Calculated properties

| Compound | Space group | Case | Functional | Electron affinity [eV] | measured |
|---|---|---|---|---|---|
| wurtzite aluminium nitride | No. 186 | (10-10)-oriented surface, 16.1 Å film | HSE06@PBE | 2.5 | AlN (P63mc): electron affinity = 1.9 eV |
| wurtzite indium(III) antimonide | - | (11-20)-oriented surface, 9.2 Å film | DFT (LDA) | 3.9 | InSb (F-43m): electron affinity = 4.59 eV (300 K) |